Computed values

* Al2Ag3NiCu2 (Pm): r2SCAN meta-GGA mass density 8.231 g/cc, average nearest-neighbor distance 2.620 Å, average nearest-neighbor distance around Cu (CN = 12) 2.716 Å, average nearest-neighbor distance around Ni (CN = 12) 2.711 Å